When an H atom (of a hydroxyl; nearest O at 0.971 and 2.45 Å; its O has In at 2.24 Å (which has 6 O), In at 2.37 Å (6 O), In at 2.46 Å (6 O)) at interstitial H (charge +1; as a hydroxyl; nearest metals In at 2.7 Å, Zn at 2.7 Å, In at 2.8 Å, In at 2.9 Å and In at 3.2 Å) in amorphous In-Zn oxide (In:Zn = 5:1) is calculated with LAK on r²SCAN geometries (remark: such values missed their lab check, which had only other elements; a learned potential made the glass; includes a lasting rearrangement of the glass), the ²H quadrupole coupling C_Q (eQV_zz/h) is 0.292 MHz and the electric field gradient asymmetry parameter is 0.02.